O diffusion along the Σ19 (331)[1-10] symmetric tilt grain boundary in fcc Cu was studied in r2SCAN (remark: this method missed its lab check), where its E$_{seg}$ relative to the most stable bulk Cu site (negative = bound) equals -1.04 eV.
substitutional H on the O site in an a-HfO$_2$/a-SiO$_2$ stack between TiN(001) electrodes with an excess of 1.7 O per nm² (2.1 Å off the electrode's outermost plane at interface 2 (with a-SiO$_2$), site: 1 Si + 1 Ti, 8.6×10¹³ per cm²) was studied in LAK (remark: one site in one model; not checked against measurements), where its ΔE$_f$ at the gate-electrode Fermi level, H$_2$ and O$_2$ molecules as references equals 4.43 eV.
An O atom (bonded to 1 In and 3 Zn; 2.91 Å from the defect) at an O vacancy (charge +2; the missing O was bonded to 1 In and 3 Zn; nearest metals Zn at 2.0 Å, Zn at 2.2 Å, Zn at 2.5 Å, In at 2.6 Å and In at 3.3 Å) in amorphous In-Zn oxide (In:Zn = 1:5) was studied in r2SCAN (remark: such values missed their lab check; a learned potential made the glass), where its NQCC C_Q for ¹⁷O equals 2.48 MHz and its η$_Q$ equals 0.82.
Within TASK on r2SCAN geometries, bulk ZnSe (F-43m) in which As substitutes for 6.25% of the Se (N_As = 1.4×10²¹ cm⁻³) (neutral dopants in a periodic supercell, undoped r2SCAN lattice parameters, without SOC) (remark: the same calculation in HSE06 missed its lab check) is found to have a blue shift of the absorption edge of 0.183 eV.
Within RPBE on rescaled r2SCAN geometries, a freestanding 0.75 nm thick membrane with (101) surface orientation, made of ditungsten nitride (space group I4$_1$/amd) (12 atomic planes, top and bottom surfaces W-terminated, each truncated 0.94 Å outside the adjacent N/W plane, at 300 K with current in the [010] direction) (remark: not checked against measurements; functionals differ widely on its moments) is found to have a ballistic electrical conductance per unit width with a rigid -0.2 eV shift of the Fermi level of 4.78 G₀/nm, a ballistic electrical conductance per unit width with a rigid -0.1 eV shift of the Fermi level of 5.06 G₀/nm, a ballistic electrical conductance per unit width with a rigid +0.1 eV shift of the Fermi level of 5.48 G₀/nm and a ballistic electrical conductance per unit width with a rigid +0.2 eV shift of the Fermi level of 3.98 G₀/nm.
An S atom (in F3S, which has no bond to the surface; bonded to 3 F) of reacted SF6 (split into F3S (with no bond to the surface) and 3 × F (on Ga)) on GaAs(110) (clean surface) (surface coverage 0.74 nm⁻²) was studied in PBEsol ΔSCF on r2SCAN+rVV10 geometries (remark: not checked against measurements; other products may be lower; less sure, as electrons probably drifted into a level that the hole pulls down; a charge-transfer final state, so the main line may lie higher), where its S 2p3/2 core-level shift with respect to S bound to 6 F atoms in gaseous SF$_6$ equals -5.51 eV.
Nb-site Re impurity at the screw dislocation (b = 1/2⟨111⟩) in niobium metal (space group Im$\bar{3}$m) (Burgers vector b = 1/2⟨111⟩, ξ = ⟨111⟩, linear defect density of 1 per 8.5 Å) was studied in RPBE on PBEsol geometries (remark: the same calculation in r2SCAN missed its lab check in other metals; only the best place tried, as it's hardly bound or is repelled), where its defect–dislocation binding energy, positive for attraction equals -0.03 eV.
Within r2SCAN, an In atom (neighbours O at 2.05, 2.10, 2.11, 2.12 and 2.32 Å; nearest metal In at 3.08 Å; 2.45 Å from the defect) at an O vacancy (charge +2; the missing O was bonded to 2 In and 1 Ga; nearest metals Ga at 2.3 Å, In at 2.5 Å, In at 2.5 Å, Ga at 2.6 Å and In at 2.9 Å) in a-In-Ga-O (cation ratio In:Ga = 3:1) (remark: not checked against measurements; a learned potential made the glass; without the cell's charged background, about 0.2 eV higher per unit of positive charge; with the core hole its sign may differ) is found to have an initial-state ΔBE(In 1s) vs. the In mean in the defect-free film of 0.80 eV and an In 1s BE shift (initial state only, same atom, defective minus pristine) of 0.82 eV.
rutile-type TiO$_2$ with 1 Y on the Ti sublattice and 1 Cl on the O sublattice per 16-formula-unit cell (lowest-energy config. found, zero-stress cell, s.g. Cm, ideal-rutile axes a ≤ b, monodomain, const. strain, 0 K) was studied in LDA (remark: the same calculation in r2SCAN+rVV10 missed its lab check; the rutile cell can't hold a distortion that may lower it; a very soft mode makes the permittivity uncertain along one axis; the cell is polar, so this may be a frozen ferroelectric's response; its symmetry isn't settled; undoped rutile TiO2 comes out much too soft), where its lower bound on the mean static permittivity equals 120, its lower bound on the static permittivity along a equals 120, its lower bound on the static permittivity along b equals 120 and its total (ionic + electronic) dielectric constant in the c direction equals 135.
Within BEEF-vdW on rescaled rev-vdW-DF2 geometries, oxygen diffusion toward the stepped Rh(211) surface from below (weakest-bound of 4 O adatoms per supercell (5.6 atoms/nm²), from its preferred site 2.15 to 4.3 Å below the surface to its preferred subsurface site in the top 2.15 Å, others still adsorbed) (remark: not checked against measurements) is found to have an overall activation barrier E$_a$ (not ZPE-corrected) of 1.00 eV.
Within HSE06, Cr$_\text{B}$ in boron nitride (space group F$\bar{4}$3m) (charge 0, spin 3/2, about C2v symmetry, nucleus: Cr with 4 N at 1.81 to 1.82 Å, part of the defect and with the most spin) is found to have a net unpaired spin inside the atomic Voronoi polyhedron of 2.655 electrons, a site-projected net spin of s character (PAW sphere) of 0.023 electrons, a PAW-sphere p spin population of the atom of 0.061 electrons and a d contribution to the site's PAW-sphere spin magnetisation of 2.595 electrons.
An O atom (bonded to 2 In and 1 Zn; to 3 In and 1 Zn without the defect; 2.65 Å from the defect) at two interstitial H from a split H2 (charge 0; as one H on metal and a hydroxyl; the metals nearest to either H are Zn at 1.6 Å, Zn at 2.5 Å, In at 2.6 Å, In at 2.6 Å and In at 2.8 Å) in amorphous 1:1:2 indium-gallium-zinc oxide was studied in HSE06 on r2SCAN geometries (remark: such values missed their lab check; a learned potential made the glass), where its NQCC C_Q for ¹⁷O equals 4.39 MHz.